| formula | symmetry | theory | remark | bulk modulus B [GPa] |
|---|---|---|---|---|
| KTlI<sub>2</sub> | R3m | PET-OMat-S (machine-learned potential) | - | 12 |
| TiVS<sub>2</sub>Se<sub>2</sub> | P-3m1 | rVV10 | - | 40 |
| CdAlPSe | R3m | GAM | - | 57 |
| Zn2GeSiBiSb3 | P1 | PET-OMAD-S (machine-learned potential) | - | 50 |
| Sr<sub>2</sub>LaTaO<sub>6</sub> | R-3 | MACE-MPA-0 (machine-learned potential) | - | 118 |
| RbCdPBr<sub>3</sub>Cl<sub>3</sub> | P1 | PET-OMAD-S (machine-learned potential) | - | 5 |
| IrAlO<sub>4</sub> | Cmmm | PBEsol | - | 241 |
| SrLaAg<sub>2</sub>P<sub>2</sub> | P-3m1 | HSE06 | - | 71 |
| Ru3ZnSiGe | I4/mmm | PBEsol | - | 231 |
| Y<sub>2</sub>AsO<sub>2</sub> | I4/mmm | SevenNet-l3i5 (machine-learned potential) | - | 67 |
| MgMnPd<sub>4</sub>Au<sub>2</sub>N<sub>2</sub> | I4/mmm | PET-OMat-S (machine-learned potential) | not the ground state | 148 |
| Ag3Sn4 | R-3m | SevenNet-l3i5 (machine-learned potential) | - | 61 |
| HfAuAl | P-6m2 | MACE-MPA-0 (machine-learned potential) | - | 144 |
| CrCu2FePd2Pt2 | C222 | PBEsol | not the ground state | 206 |
| BeZnS<sub>2</sub> | Pmn2<sub>1</sub> | PET-OMat-S+D3(BJ) (machine-learned potential) | - | 86 |
| Zr4C2TeSe | P-6m2 | PBEsol | - | 157 |